Calculated properties

Crystal, Space group, Case, Functional, Remark, Result
gas-phase dissociation nBuSH⁺ → nPr + CH2SH⁺, -, parent molecule: 1-butanethiol, ωB97M-V//ωB97X-D3(BJ), not checked against measurements, dissociation energy at 0 K 2.04 eV
an adlayer of N(CH3)2 on Al-terminated Al3Ta(110), -, 1.4 nm² cell, RPBE//rev-vdW-DF2, "not checked against measurements; the surface itself rearranges; at best metastable in rev-vdW-DF2; a forced packing, past saturation; may be far too high, as forms that rebuild the surface were set aside", "mean formation energy per adsorbate (7.2 per nm², against CH4(g), NH3(g) and H2(g)) 3.60 eV"
amorphous InGaZnO4, -, "O atom (of a hydroxyl; neighbours Ga at 2.15 Å (which has 3 O), In at 2.30 Å (5 O), In at 2.40 Å (6 O); H at 0.973 Å; 0.97 Å from the defect) at interstitial H (charge -1; as a hydroxyl; nearest metals In at 2.5 Å, Ga at 2.6 Å, Ga at 2.7 Å, In at 2.8 Å and Ga at 2.9 Å)", HSE06 ΔSCF on r2SCAN geometries, "a learned potential made the glass; metals trap two of the electrons, and in HSE06 such forms are almost never as stable as charge +1; without the cell's charged background, about 0.2 eV higher per unit of positive charge", core-level O 1s binding-energy shift (relative to its element's mean in the defect-free film) 1.64 eV
wurtzite BeO, P63mc, "Sb on Be's site, charge +1", HSE06, -, on-site force constant of Sb (softest direction) 24.0 eV/Å²; on-site force constant of Sb (intermediate direction) 25.8 eV/Å²; on-site force constant of Sb (stiffest direction) 25.8 eV/Å²
gas-phase reaction InCl2(NEtMe) → InHCl2 + MeN=CHMe, -, -, transition-state theory on CCSD(T)//PBE0-D3(BJ), not checked against measurements, log10 of the high-pressure rate constant in s⁻¹ (200 °C) -3.7; log10 of the high-pressure rate constant in s⁻¹ (300 °C) -0.7; log10 of the high-pressure rate constant in s⁻¹ (400 °C) 1.4
reaction TiCpN* → TiN* + (Cp)* on N/Ti-terminated TiN(100), -, -, harmonic transition-state theory on rev-vdW-DF2, this method missed its lab check on barriers, "log10 of the forward rate constant in s⁻¹ (200 °C) -3.3; log10 of the forward rate constant in s⁻¹ (300 °C) -0.4; log10 of the forward rate constant in s⁻¹ (400 °C) 1.6; log10 of the backward rate constant in s⁻¹ (300 °C, per site at unit coverages) 11.5"
diamond cubic Si, -, "molybdenum substitutional (Mo_Si), charge state 0, S = 1, approximately T_d symmetry", HSE06, -, net spin on all the Mo atoms 1.85 electrons; net spin on all the Si atoms 0.15 electrons
borophosphosilicate glass with three B and two P to 14 Si (modelled as Si28B6P4O75), -, "reaction P-O + H2O → P-OH + H-O of one molecule with one P-O bond, at one 1.56 Å bond picked as typical, with the attacked P bonded to 4 O, and the leaving O to 1 P and 1 Si at an angle of 147° to the bond, in the product", r2SCAN+rVV10, the glass is a bond-switching model, distance from the attacked P to the leaving O 3.20 Å; distance from the attacked P to the molecule's O 1.56 Å; distance from the molecule's O to the transferred H 3.84 Å; distance from the leaving O to the transferred H 0.99 Å
BaRu2Ge2, Fddd, "r2SCAN structure, axes a < b < c", LAK + Boltzmann transport with a constant mean free path, the same calculation in r2SCAN missed its lab check; the mean Hall coefficient's sign depends on the scattering that is assumed; so anisotropic that a polycrystal's value can lie far from the mean, ordinary weak-field Hall coefficient at 295 K (negative if electron-like) (field along a) 46.0 ×10⁻¹⁰ m³/C; ordinary weak-field Hall coefficient at 295 K (negative if electron-like) (field along b) -0.264 ×10⁻¹⁰ m³/C; ordinary weak-field Hall coefficient at 295 K (negative if electron-like) (field along c) -11.4 ×10⁻¹⁰ m³/C; ordinary weak-field Hall coefficient at 295 K (negative if electron-like) (averaged over directions) 11.5 ×10⁻¹⁰ m³/C
anatase (TiO2), -, strontium at the titanium position (Sr_Ti), HSE06, -, "distance from the Sr atom to its nearest neighbour, O (charge 0) 2.24 Å; displacement of the Sr atom from the lattice site (charge 0) 0.58 Å; distance from the Sr atom to its nearest neighbour, O (charge -2) 2.22 Å; displacement of the Sr atom from the lattice site (charge -2) 0.01 Å"
LaLuO3 (perovskite), -, "biaxially strained (001) film, ε = +2%, space group P21/m", PBEsol, not checked against measurements, strain energy relative to the stress-free cell 43.8 meV per formula unit; mean in-plane stress (positive if tensile) 4.9 GPa
"amorphous mixed oxide of indium, gallium and zinc in the atomic proportions 3:1:2", -, "O atom (bonded to 1 In, 1 Ga and 1 Zn at 1.83 to 2.08 Å), non-defective cell, melt-quench realization 7", HSE06 on r2SCAN geometries, such values missed their lab check; a learned potential made the glass, quadrupole coupling C_Q of ¹⁷O 5.28 MHz
P2* → 2 P* on Al/Ir-terminated IrAl(110), -, -, RPBE//rev-vdW-DF2, not checked against measurements; an adsorbate's atoms are at most weakly bonded to each other, reaction energy (each species adsorbed separately) -0.10 eV
"bis(N,N'-diisopropylacetamidinato)manganese adsorbed on bare Cu(111)", -, "molecular adsorbate, areal density 0.67 nm⁻²", r2SCAN+rVV10, "partly dissociated, with a bond stretched by over 18%", net Bader charge on the adsorbate -0.01 e; work function change on adsorption -1.53 eV; magnitude of the adsorbate's Hirshfeld spin moment 4.69 μB
ZrB2, "P6/mmm, no. 191", diffusion of interstitial aluminum, PBEsol on r2SCAN geometries, not checked against measurements, "energy of the true interstitial above the lowest form, where it takes a host atom's site 3.54 eV"
the aqueous cleavage of the Si-Ge bond of SiH2F-GeH3 (a cluster model of SiGe) by HF2⁻, -, "3 further explicit waters, etchant at 1 mol/L, associative path", LC-ωPBE-D3(BJ)/SMD//B3LYP-D4, this method missed its lab check, Gibbs energy of the product complex relative to the separated reactants (25 °C) -94.0 kJ/mol